First-principles data

[DFT-r2SCAN] amorphous 3:2:1 indium-gallium-zinc oxide, O atom (neighbours Ga at 1.92 Å (which has 3 O), In at 2.16 Å (5 O), Zn at 2.19 Å (5 O), In at 2.32 Å (6 O); 3.04 Å from the defect) at an O vacancy holding one H (charge 0; as H on metal; the missing O was bonded to 2 In, 1 Ga and 1 Zn; nearest metals Ga at 1.9 Å, In at 2.4 Å, Zn at 2.5 Å, In at 2.6 Å and In at 3.6 Å) (remark: a learned potential made the glass; it may ionize in a larger cell; this form is never the stable one in HSE06): l = 0 component of the spin population in the atom's PAW augmentation sphere = 0.004 electrons, p-orbital spin population in the atom's PAW sphere = 0.038 electrons
[DD-RSH-CAM + a hydrogenic model with r²SCAN's band mass] rutile GeO2 (P42/mnm), F on O's site (remark: the host's gap may be too wide; this method missed its lab check): trap level Et − Ev (+/0) = 5.21 eV, trap depth Ec − Et (+/0) = 0.02 eV
[r²SCAN+rVV10] amorphous SiO₂ surface with an OH density of 4.1 nm⁻², reaction O-H* + MoCl5 → O-MoCl4* + HCl at a full inhibitor layer of ethanol (bound by EtOH + OH* → C2H5O* + H2O; 3.4 per nm²), 1.45 nm² supercell (remark: one patch of a glass that a learned potential made; the slab has a lower form): H–Cl distance between the reacting atoms in the transition state = 1.46 Å, Mo–O distance between the reacting atoms in the transition state = 2.03 Å, O–H distance between the reacting atoms in the transition state = 1.33 Å, Mo–Cl distance between the reacting atoms in the transition state = 2.60 Å
[RPBE//rev-vdW-DF2] reaction Ti(CH3CH(CH3)O)4(g) + 3/2 [Al(N(CH3)2)3]2(g) → Al3Ti(s) + 4 CH3C(CH3)O(g) + 9 CH3NCH2(g) + 13/2 H2(g) (remark: this method missed its lab check, putting depositions too far uphill): electronic energy of reaction = 16.17 eV, Gibbs free energy of reaction at 200 °C and 1 bar partial pressure of each gas = 1.09 eV, Gibbs free energy of reaction at 300 °C and 1 bar partial pressure of each gas = -1.55 eV, Gibbs free energy of reaction at 400 °C and 1 bar partial pressure of each gas = -4.20 eV
[binary-encounter-Bethe (BEB) theory on Hartree-Fock orbitals with an ωB97M-V threshold] gaseous PH2(SiH3), name: (silyl)phosphine (remark: not checked against measurements): total electron impact ionisation cross-section at 10 eV = 0.0235 Å², total electron impact ionisation cross-section at 12 eV = 0.437 Å², total electron impact ionisation cross-section at 15 eV = 1.64 Å², total electron impact ionisation cross-section at 20 eV = 3.96 Å², total electron impact ionisation cross-section at 30 eV = 6.92 Å², total electron impact ionisation cross-section at 50 eV = 8.73 Å²
[transition-state theory on HSE06-D3(BJ)//r²SCAN+rVV10] 2×1-reconstructed Si(001), otherwise H-terminated, reaction SiH2Cl2(g) → SiH2Cl* + Cl* (dissociative adsorption; SiH2Cl goes to the Ge atom and Cl to the Si atom) at the two atoms of one dimer (bare Si and bare Ge), 2.36 nm² surface cell (remark: r2SCAN+rVV10 missed its lab check on barriers): log10 of the number of barrier crossings per second per free site from the gas at 1 Torr, 400 °C = 3.7, log10 of the number of barrier crossings per second per free site from the gas at 1 Torr, 600 °C = 3.2, log10 of the number of barrier crossings per second per free site from the gas at 1 Torr, 800 °C = 2.9, log10 of the number of barrier crossings per second per free site from the gas at 1 Torr, 1000 °C = 2.7, common logarithm of the rate constant in s⁻¹ for the adsorbed reactant to cross the barrier at 400 °C = 10.9, common logarithm of the rate constant in s⁻¹ for the adsorbed reactant to cross the barrier at 600 °C = 11.1
[ωB97M-V/SMD//B3LYP-D4 with 12 explicit outer waters] aqueous equilibrium [AgCl2]⁻ + Cl⁻ + H2O ⇌ [AgCl3(H2O)]²⁻ (remark: this method missed its lab check; the method's mean absolute error on like measurements is 1.8 log units): log10 of the association constant at 25 °C = -1.9, standard molar Gibbs energy of reaction at 25 °C = 10.9 kJ mol⁻¹
[scalar-relativistic ωB97M-V] an isolated pair of neutral Cu and Ba atoms, lowest electronic state found, relative to the separate atoms (remark: not checked against measurements): interatomic potential energy U(r) at r = 1.3 Å = 41.76 eV, interatomic potential energy U(r) at r = 1.4 Å = 27.22 eV, interatomic potential energy U(r) at r = 1.5 Å = 17.73 eV, interatomic potential energy U(r) at r = 1.6 Å = 11.51 eV, interatomic potential energy U(r) at r = 1.8 Å = 4.773 eV, interatomic potential energy U(r) at r = 2 Å = 1.745 eV